Simulation summary

## P2TeO8 (space group Pnnm, No. 58), P21/c symmetry prior to optimization
MACE-MPA-0+D3(BJ) (machine-learned potential) results
E_form: -1.74 eV/atom